First-principles data

Compound, Case, Method, Remark, Result
tetragonal polymorph of HfO2 (P42/nmc) with silicon replacing 6.25% of the host cations, "on a (111) polar-phase template at -1% epitaxial strain, in its own energetically favored orientation, one Hf30Si2O64 quasirandom configuration", r²SCAN+rVV10, "this method missed its lab check; the tetragonal cell is distorted, and is tetragonal only on average", total energy difference with respect to the Pca2_1 ferroelectric film -30.4 meV per formula unit
gas-phase dissociation TaCl2(OMe) → TaCl2 + OCH3, -, PBE0-D3(BJ)//ωB97X-D3(BJ), not checked against measurements; a ground state's spin is unsure, BDE at 0 K 4.82 eV
the reaction Al(C2H5)2I* → Al(C2H5)2* + I* on Al/Sc-terminated Al3Sc(111), -, harmonic transition-state theory on r²SCAN+rVV10//rev-vdW-DF2, "the same calculation in rev-vdW-DF2 missed its lab check on barriers; an adsorbate has partly split; no saddle, as the path falls straight to the products", log10 of the rate constant of the forward reaction in s⁻¹ at 200 °C 11.6; log10 of the rate constant of the forward reaction in s⁻¹ at 300 °C 11.7; log10 of the rate constant of the forward reaction in s⁻¹ at 400 °C 11.8
(-211) TB in monoclinic HfO2, -, DFT (PBEsol), not checked against measurements, ideal work of separation 1.48 J/m2
a free-standing (112) film of 8 cation layers cut from tetragonal (P42/nmc) ZrO2, "indexed on a 3.6 × 3.6 × 5.2 Å cell, with 5 H2O taken up on each face per 37 Å² cell", r²SCAN+rVV10, not checked against measurements; it may have no barrier to the lower form; some molecules are loosely bound and turn easily; sensitive to the arrangement of H; only metastable, "abs. face-to-face vacuum-level offset 0.01 eV; change in ionization potential relative to the bare film (from the bulk VBM, averaged over both surfaces) -0.25 eV"
amorphous phase of In-Ga-Zn-O with 1:1:4 cation stoichiometry, "In atom (bonded to 5 O; 2.57 Å from the defect) at interstitial H (charge +1; as a hydroxyl; nearest metals Zn at 2.5 Å, In at 2.6 Å, Ga at 2.7 Å, In at 2.8 Å and Zn at 2.9 Å)", HSE06 on r²SCAN geometries, "such values missed their lab check, which had only other elements; a learned potential made the glass", nuclear quadrupole interaction constant C_Q(¹¹⁵In) -251 MHz
a-Al2O3 with a surface OH coverage of 7.2 per nm², "reaction [C6H5N]H* + Mo(NMe2)4 → [C6H5N]Mo(NMe2)3* + HNMe2 (Mo(NMe2)4 = tetrakis(dimethylamido)molybdenum) at a full inhibitor layer of aniline (bound by aniline + OH* → C6H6N* + H2O; 4.5 per nm²), less one molecule per cell,, supercell area of 1.11 nm²", HSE06-D3(BJ)//r²SCAN+rVV10, not checked against measurements; one patch of a glass that a learned potential made; the slab has a lower form, "reaction energy before product desorption, relative to the separated reactants 1.66 eV"
"Pca2₁ HfO2 with 3.12% Ca on cation sites, compensated by vacancies on 1.56% of O sites", "(001) layer under equibiaxial strain of 0%, one Hf31CaO63 special quasi-random cell, domain-wall-free switching with interchange of spacer and polar sublayers", r²SCAN+rVV10, the band's highest image may be no saddle, transition-state volume per cation 33.27 Å³; calculated bandgap (at the transition state) 4.53 eV
isolated neutral K–Kr diatomic system, "lowest electronic state found, relative to the separated-atom limit", scalar-relativistic LDA, not checked against measurements, potential energy of interaction with the atoms 2 Å apart 4.832 eV; potential energy of interaction with the atoms 2.2 Å apart 2.347 eV; potential energy of interaction with the atoms 2.4 Å apart 1.093 eV; potential energy of interaction with the atoms 2.6 Å apart 0.481 eV; potential energy of interaction with the atoms 2.8 Å apart 0.192 eV; potential energy of interaction with the atoms 3 Å apart 0.059 eV
gas-phase reaction WOBr4 + NH3 → WOBr3(NH2) + HBr, -, ωB97M-V, the program warned about an electronic state, magnitude of the imaginary frequency at the transition state 96 cm-1; R_TS(N-H) for bond breaking 1.136 angstrom; R_TS(W-Br) for bond breaking 3.782 angstrom; d(Br-H) of the forming bond in the transition state 1.872 angstrom; d(W-N) of the forming bond in the transition state 2.155 angstrom
isolated neutral C–Nb diatomic system, "collision: head-on, energy: CM frame, electronic state: lowest found", scalar-relativistic r²SCAN, not checked against measurements, distance of closest approach r_0 at E = 1 eV 1.303 angstrom; distance of closest approach r_0 at E = 3 eV 1.261 angstrom; distance of closest approach r_0 at E = 10 eV 1.161 angstrom; distance of closest approach r_0 at E = 30 eV 1.014 angstrom; distance of closest approach r_0 at E = 100 eV 0.809 angstrom; distance of closest approach r_0 at E = 300 eV 0.605 angstrom
substitutional Pt atom in the topmost atomic layer of the stepped Rh(211) surface, -, BEEF-vdW on rescaled rev-vdW-DF2 geometries, the same calculation in rev-vdW-DF2 missed its lab check on pure metals, energy to replace one rhodium atom with platinum using the elemental solids as reservoirs -0.42 eV; segregation energy ΔE_seg referenced to a like site 4.5 Å beneath the surface (negative values favour this site) -0.38 eV